InAl2GaAsBi3 (space group Pm, no. 6), at 1 GPa / PET-MAD-S 1.6 (machine-learned potential) (remark: without LO-TO splitting) / highest-frequency Γ mode without LO–TO splitting: 319 cm^-1